Simulation summary

Si, Ag$_{Si}$ defect, charge +1, spin 1, about Cs symmetry, nucleus: Si with 4 Si at 2.35 to 2.36 Å, 3.75 Å from the atom with the most spin, mean of 2 alike by PBEsol on HSE06 geometries (remark: the ground state is unsure; the isotropic part lacks core polarization) => isotropic HFCC of ²⁹Si -9.19 MHz, ²⁹Si anisotropic hyperfine parameter b (with A∥ = a + 2b) -2.27 MHz
4H-SiC (P63mc), Ir on Si's site, 4H polytype, charge 0, spin 1/2, on the hexagonal site of Si, about Cs symmetry, nucleus: Si with 4 C at 1.88 to 1.89 Å, 3.11 Å from the atom with the most spin by r2SCAN on HSE06 geometries (remark: the isotropic part lacks core polarization) => isotropic HFCC of ²⁹Si -30.1 MHz, ²⁹Si anisotropic hyperfine parameter b (with A∥ = a + 2b) -1.62 MHz